Calculated properties

formula, space group, functional, remark, mixing energy relative to BN and AlN in the F-43m structure [meV/atom]
Al3BN4, "P-43m, #215", DFT-r2SCAN, doubtful: it includes the strain energy of another functional's geometry, 229.6